Computed values

Calculations on tetragonal Ba2ZnN2 (I4/mmm) (-3% biaxial strain parallel to (100), zero out-of-plane strain) with LDA yield an E_strain of 20.76 meV per atom and a half-trace of the in-plane stress tensor (compression negative) of -5.533 GPa. Calculations on monoclinic Cu2SnS3 (-3% biaxial strain parallel to (001)) with PET-MAD-S 1.6 (machine-learned potential) yield an E_strain of 15.67 meV per atom and a half-trace of the in-plane stress tensor (compression negative) of -4.240 GPa. With rigid-ion Morse (force field), we obtain for rutile GeO2 (P42/mnm) (+0.75% uniaxial strain along [001]) an E_strain of 0.754 meV per atom and a σ_uniaxial (tensile > 0) of 3.404 GPa. With SevenNet-0 (machine-learned potential), we obtain for tetragonal LaYAl2O6 (I-42m) (under uniaxial strain of +2.4% in the [110] direction) an E_strain of 3.937 meV per atom and a σ_uniaxial (tensile > 0) of 4.784 GPa. Calculations on hexagonal GeSi4C7 (P-6) (+0.75% [11-20]/[1-100] shear strain) with GFN1-xTB (tight binding) yield an E_strain of 0.312 meV per atom and a shear stress τ of 0.900 GPa. Calculations on zinc-blende ZnSe (+1.2% biaxial strain parallel to (001)) with PET-MAD-S 1.6 (machine-learned potential) yield an E_strain of 1.724 meV per atom and a half-trace of the in-plane stress tensor (compression negative) of 0.968 GPa. Calculations on rhombohedral In5Sb4Bi (R3m) (+1.6% biaxial strain parallel to (0001)) with PBE+D3(BJ) yield an E_strain of 4.841 meV per atom and a half-trace of the in-plane stress tensor (compression negative) of 1.225 GPa. Calculations on tetragonal SiO2 (I41/amd) (under uniaxial strain of -2.4% in the [100] direction) with SevenNet-0+D3(BJ) (machine-learned potential) yield an E_strain of 6.453 meV per atom and a σ_uniaxial (tensile > 0) of -10.07 GPa. With PBE, we obtain for tetragonal Cu3Ag3Sn2 (P4mm) (-4.5% biaxial strain parallel to (001)) (remark: doubtful) an E_strain of 14.92 meV per atom. With PET-OMat-S (machine-learned potential), we obtain for monoclinic Fe3Co3PtNi5 (Pm) (under uniaxial strain of -2.4% in the [001] direction) an E_strain of 3.569 meV per atom and a σ_uniaxial (tensile > 0) of -4.080 GPa. With GFN1-xTB (tight binding), we obtain for 3R-MoSe2 (+1% biaxial strain parallel to (0001), zero out-of-plane strain) (remark: doubtful: it relaxed to a cell whose proportions differ from the given one's by over 8%) an E_strain of 1.996 meV per atom and a half-trace of the in-plane stress tensor (compression negative) of 1.547 GPa. Calculations on tetragonal Co3Cu3Cd2N2 (P-4m2) (+0.8% biaxial strain parallel to (001)) with r2SCAN (remark: doubtful) yield an E_strain of 1.318 meV per atom and a half-trace of the in-plane stress tensor (compression negative) of 2.282 GPa. Calculations on rhombohedral Zr3CN (R3c) (+3% biaxial strain parallel to (0001), zero out-of-plane strain) with PET-OMat-S (machine-learned potential) yield an E_strain of 31.93 meV per atom and a half-trace of the in-plane stress tensor (compression negative) of 10.88 GPa. Calculations on trigonal Hg4SSe3 (P3m1) (+1.2% biaxial strain parallel to (0001)) with AM05 yield an E_strain of 2.943 meV per atom and a half-trace of the in-plane stress tensor (compression negative) of 1.264 GPa. Calculations on monoclinic CrAlB3 (Cm) (-3% biaxial strain parallel to (001), zero out-of-plane strain) with MACE-MPA-0 (machine-learned potential) yield an E_strain of 31.28 meV per atom and a half-trace of the in-plane stress tensor (compression negative) of -20.24 GPa. With GFN1-xTB (tight binding), we obtain for trigonal Al2PAs (P3m1) (under uniaxial strain of -1.6% in the [0001] direction) an E_strain of 2.120 meV per atom and a σ_uniaxial (tensile > 0) of -1.981 GPa. With PET-MAD-S 1.6 (machine-learned potential), we obtain for monoclinic In4Ga2P3As3 (Cm) (-1.5% biaxial strain parallel to (001), zero out-of-plane strain) an E_strain of 5.568 meV per atom and a half-trace of the in-plane stress tensor (compression negative) of -2.450 GPa. With PBEsol, we obtain for Pb2HfTiO6 (I4/m) (-0.8% biaxial strain in the (001) plane) an E_strain of 1.742 meV per atom and a half-trace of the in-plane stress tensor (compression negative) of -2.464 GPa. With PET-OMat-S (machine-learned potential), we obtain for monoclinic Pb2STe (C2/m) (under uniaxial strain of -3% in the [001] direction) an E_strain of 3.721 meV per atom and a σ_uniaxial (tensile > 0) of -1.268 GPa. Calculations on tetragonal Hf2GeSiO8 (I-4) (+2.4% biaxial strain parallel to (110)) with MACE-MPA-0 (machine-learned potential) yield an E_strain of 12.81 meV per atom and a half-trace of the in-plane stress tensor (compression negative) of 8.034 GPa. Calculations on orthorhombic Nb2TiVO8 (Pmmm) (-1.5% biaxial strain parallel to (001)) with MACE-MPA-0 (machine-learned potential) yield an E_strain of 7.022 meV per atom and a half-trace of the in-plane stress tensor (compression negative) of -6.716 GPa. With CHGNet 0.3.0 (machine-learned potential), we obtain for TiTa (Cmmm) (-1.2% uniaxial strain along [100]) an E_strain of 0.274 meV per atom and a σ_uniaxial (tensile > 0) of -0.436 GPa. Calculations on InGaAl2N4 (P-42m) (+1% biaxial strain in the (001) plane, other dimensions held) with PBEsol yield an E_strain of 2.722 meV per atom and a half-trace of the in-plane stress tensor (compression negative) of 3.809 GPa. With PBEsol, we obtain for tetragonal Sr2MgMoO6 (I4/m) (uniaxial ε_[100] = +2.4%, ε⊥ = 0) an E_strain of 4.985 meV per atom and a σ_uniaxial (tensile > 0) of 5.341 GPa.